DFT results

crystal & system & functional & remark & result \\
\hline
non-crystalline Ga-Zn oxide of metal composition Ga:Zn = 5:1 & O atom (bonded to 3 Ga; 2.00 Å from the defect) at an O vacancy (charge +2; the missing O was bonded to 3 Ga; nearest metals Ga at 1.7 Å, Ga at 2.4 Å, Ga at 2.7 Å, Ga at 2.9 Å and Ga at 3.2 Å) & r²SCAN & such values missed their lab check; a learned potential made the glass; the sign means little, as η is near 1 & ¹⁷O quadrupole coupling C_Q (eQV_zz/h) -4.87 MHz; quadrupolar asymmetry 0.90 \\
non-crystalline In-Ga oxide of metal composition In:Ga = 3:1 & O atom (bonded to 3 In at 2.08 to 2.26 Å), no defects, quench #8 & r2SCAN with semicore states & such values missed their lab check; a learned potential made the glass & ¹⁷O quadrupole coupling C_Q (eQV_zz/h) 4.53 MHz \\
a-In–Ga–Zn–O with cation ratio In:Ga:Zn = 5:1:3 & O atom (bonded to 4 In; 3.16 Å from the defect) at interstitial H (charge -1; as H on metal; nearest metals In at 1.8 Å, In at 2.0 Å, Zn at 2.5 Å, Zn at 2.7 Å and In at 2.9 Å) & LAK on r2SCAN geometries & such values missed their lab check; a learned potential made the glass; usually not the lowest form at this charge & ¹⁷O quadrupole coupling C_Q (eQV_zz/h) -1.35 MHz \\
a-In–Ga–Zn–O with cation ratio In:Ga:Zn = 1:1:4 & O atom (bonded to 1 In and 2 Zn; 2.72 Å from the defect) at interstitial H (charge +1; as a hydroxyl; nearest metals Zn at 2.4 Å, Ga at 2.4 Å, Zn at 2.6 Å, In at 2.7 Å and Ga at 3.3 Å) & HSE06 on r2SCAN geometries & such values missed their lab check; a learned potential made the glass; includes a lasting rearrangement of the glass & ¹⁷O quadrupole coupling C_Q (eQV_zz/h) 4.00 MHz \\
InGaZnO4 (amorphous, quench rate = 270 K/ps) & O atom (bonded to 3 Zn; to 1 In and 3 Zn without the defect; 2.92 Å from the defect) at an O vacancy with one H 3.5 Å away (charge -1; as H on metal; the missing O was bonded to 1 In and 3 Zn; the metals nearest to the vacant site are In at 1.6 Å, In at 1.8 Å, Zn at 2.0 Å, Zn at 3.6 Å and In at 3.9 Å) & LAK on r2SCAN geometries & such values missed their lab check; a learned potential made the glass; metals trap two of the electrons, and in HSE06 such forms are almost never as stable as charge +1; includes a lasting rearrangement of the glass & ¹⁷O quadrupole coupling C_Q (eQV_zz/h) 4.30 MHz \\
amorphous Ga-Zn oxide (Ga:Zn = 1:1) & O atom (bonded to 2 Ga and 1 Zn; 3.08 Å from the defect) at an O vacancy (charge 0; the missing O was bonded to 2 Ga and 1 Zn; nearest metals Ga at 1.5 Å, Ga at 1.7 Å, Zn at 2.5 Å, Ga at 3.5 Å and Ga at 3.8 Å) & LAK on r2SCAN geometries & such values missed their lab check; a learned potential made the glass & ¹⁷O quadrupole coupling C_Q (eQV_zz/h) 4.41 MHz \\
non-crystalline In-Ga oxide of metal composition In:Ga = 1:2 & O atom (bonded to 1 In and 2 Ga; 2.90 Å from the defect) at interstitial H (charge +1; as a hydroxyl; nearest metals Ga at 2.3 Å, In at 2.6 Å, In at 2.6 Å, Ga at 2.7 Å and Ga at 2.7 Å) & LAK on r2SCAN geometries & such values missed their lab check; a learned potential made the glass & ¹⁷O quadrupole coupling C_Q (eQV_zz/h) 5.10 MHz \\
a-In–Ga–Zn–O with cation ratio In:Ga:Zn = 4:1:1 & O atom (bonded to 3 In and 1 Ga; 2.53 Å from the defect) at an O vacancy (charge +2; the missing O was bonded to 2 In, 1 Ga and 1 Zn; nearest metals Zn at 2.2 Å, Ga at 2.3 Å, In at 2.5 Å, In at 2.5 Å and Ga at 3.2 Å) & LAK on r2SCAN geometries & such values missed their lab check; a learned potential made the glass; includes a lasting rearrangement of the glass & ¹⁷O quadrupole coupling C_Q (eQV_zz/h) 2.54 MHz \\
non-crystalline In-Ga oxide of metal composition In:Ga = 1:1 & O atom (bonded to 2 In and 2 Ga at 1.97 to 2.28 Å), no defects, quench #7 & LAK on r2SCAN geometries & such values missed their lab check; a learned potential made the glass & ¹⁷O quadrupole coupling C_Q (eQV_zz/h) -3.46 MHz \\
a-In–Ga–Zn–O with cation ratio In:Ga:Zn = 1:4:1 & O atom (bonded to 3 Ga; 2.62 Å from the defect) at interstitial H (charge +1; as a hydroxyl; nearest metals Ga at 2.4 Å, Ga at 2.4 Å, Ga at 2.7 Å, In at 3.1 Å and Ga at 3.1 Å) & r²SCAN & such values missed their lab check; a learned potential made the glass & ¹⁷O quadrupole coupling C_Q (eQV_zz/h) 4.49 MHz; quadrupolar asymmetry 0.26 \\
In2O3 in the amorphous state & O atom (bonded to 3 In; to 4 In without the defect; 3.47 Å from the defect) at interstitial H (charge +1; as a hydroxyl; nearest metals In at 2.6 Å, In at 2.7 Å, In at 3.1 Å, In at 3.3 Å and In at 3.4 Å) & HSE06 on r2SCAN geometries & such values missed their lab check; a learned potential made the glass; includes a lasting rearrangement of the glass & ¹⁷O quadrupole coupling C_Q (eQV_zz/h) 3.77 MHz \\
non-crystalline Ga-Zn oxide of metal composition Ga:Zn = 2:1 & O atom (bonded to 2 Ga and 1 Zn; 2.64 Å from the defect) at interstitial H (charge +1; as a hydroxyl; nearest metals Ga at 2.4 Å, Zn at 2.5 Å, Zn at 2.6 Å, Ga at 2.7 Å and Ga at 3.0 Å) & r²SCAN & such values missed their lab check; a learned potential made the glass; includes a lasting rearrangement of the glass & ¹⁷O quadrupole coupling C_Q (eQV_zz/h) 5.68 MHz; quadrupolar asymmetry 0.58 \\